DFT results

Formula; Space group; System; Method; Remark; Result
Al3Pa; P63/mmc, no. 194; -; r²SCAN; -; B0 102 GPa
Ag2La2O2Br5; C2/m, no. 12; -; r²SCAN; -; enthalpy of formation -1.95 eV atom⁻¹
Pd2HgF6; R3, no. 146; -; HSE; -; computed energy band gap 3.06 eV
Sn2Ni2Th; P4/nmm, no. 129; -; r²SCAN; -; enthalpy of formation -0.53 eV atom⁻¹
AgSrSF; P4/nmm, no. 129; -; r²SCAN; -; enthalpy of formation -2.27 eV atom⁻¹
Sn2Ga2CaK; P63/mmc, no. 194; -; r²SCAN; -; "density ρ 4.36 g cm⁻³; energy relative to competing phases -7 meV per atom; energy of cohesion 2.98 eV atom⁻¹; density of states at the Fermi level 0.20 per eV per atom"
CdF3; Im-3, no. 204; -; GGA-PBE; -; enthalpy of formation -1.51 eV atom⁻¹
Mn4HgTe4; I4/mmm, no. 139; transition: Néel; r2SCAN linear response, Monte Carlo; -; T_N (linear response) 327 K
AgCs2SbF6; P4/nmm, no. 129; ISPIN = 1; r2SCAN+rVV10; -; V/N 19.8 Å³ per atom
TaCa2N3; C2/m, no. 12; -; GGA-PBE; -; V/N 13.0 Å³ per atom
CuRbSe; P63/mmc, no. 194; -; optB86b-vdW; -; "density ρ 4.86 g cm⁻³; energy relative to competing phases 10 meV per atom"
MnCs2Br6; Fm-3m, no. 225; -; GGA-PBE; -; "density ρ 4.00 g cm⁻³; energy relative to competing phases -44 meV per atom; energy of cohesion 2.72 eV atom⁻¹"
ZnRuTcMo; P4/nmm, no. 129; -; r²SCAN; -; "density ρ 10.52 g cm⁻³; energy relative to competing phases 63 meV per atom; energy of cohesion 4.94 eV atom⁻¹; density of states at the Fermi level 0.85 per eV per atom"
La4Co3O10; I4/mmm; -; r2SCAN+U; the magnetic order is undecided; "maximum magnetic moment on an individual atom 2.19 μ_B; spontaneous magnetization 0.17 T; abs((N_↑ − N_↓)/(N_↑ + N_↓)) at EF 100 %; energy by which FM order is favored over the best competing order 1 meV per magnetic atom"
PtLaGe; P-62m, no. 189; -; r²SCAN; -; V/N 22.3 Å³ per atom
Ga3Cr5; I4/mcm, no. 140; -; r²SCAN; -; V/N 14.6 Å³ per atom
V5B2P; I4/mcm, no. 140; -; GGA-PBE; -; magnetic moment per atom 0.00 μ_B/atom
W2I3Br3; P-62m; -; r2SCAN+U+rVV10; -; "maximum magnetic moment on an individual atom 2.03 μ_B; spontaneous magnetization 0.00 T; energy by which FM order is favored over the best competing order -1553.4 meV per magnetic atom"
AgSnSbSe3; P3m1; -; r2SCAN+rVV10; -; enthalpy of formation -0.28 eV atom⁻¹
GaPtTi; P63/mmc, no. 194; -; r²SCAN; -; "maximum magnetic moment on an individual atom 0.42 μ_B; spontaneous magnetization 0.00 T; abs((N_↑ − N_↓)/(N_↑ + N_↓)) at EF 0.0 %; energy by which FM order is favored over the best competing order -5 meV per magnetic atom"
KTi(SO4)2·H2O; P21/m; -; r2SCAN+U; the magnetic order is undecided; magnetic moment per atom 0.00 μ_B/atom
HgKP; P-6m2, no. 187; -; HSEsol; -; "density ρ 5.49 g cm⁻³; energy relative to competing phases 15 meV per atom"
AgNaTe; P4/nmm, no. 129; -; PBEsol, quasi-harmonic to first order; -; "αL (directional mean, 300 K, PBEsol) 34.8 ppm/K; average Grüneisen parameter at 300 K (PBEsol) 2.05; PBEsol thermal pressure coefficient at 300 K 3.33 MPa/K"
Si2P2Se; Cmc21; -; r²SCAN; -; "density ρ 3.06 g cm⁻³; energy relative to competing phases 31 meV per atom; energy of cohesion 3.97 eV atom⁻¹"
cubic CsMnF3; Pm-3m; -; r2SCAN+U+rVV10; -; computed energy band gap 5.01 eV
LuBiF6; P-6m2; -; r²SCAN; -; magnetic moment per atom 0.00 μ_B/atom
CaSr2TeO6; C2/m, no. 12; -; r²SCAN; -; "density ρ 5.23 g cm⁻³; energy relative to competing phases 6 meV per atom; energy of cohesion 5.11 eV atom⁻¹"
Ge5As2Te; C2/m, no. 12; -; r2SCAN+rVV10; the crystal is unstable; energy release (−ΔE) on reactive uptake of O2 5.85 eV per molecule
MnSc2GaO6; R3m; -; r²SCAN; -; "maximum magnetic moment on an individual atom 3.06 μ_B; spontaneous magnetization 0.00 T"
OsWSi; Pnma, no. 62; -; r²SCAN; -; "shear modulus G 98 GPa; Young's modulus 265 GPa"
V3KTe3; P-1, no. 2; -; r²SCAN; -; "maximum magnetic moment on an individual atom 1.78 μ_B; spontaneous magnetization 0.00 T; energy by which FM order is favored over the best competing order -205 meV per magnetic atom"
ZnSrBr4; I41/amd, no. 141; -; r2SCAN+rVV10; -; enthalpy of formation -1.68 eV atom⁻¹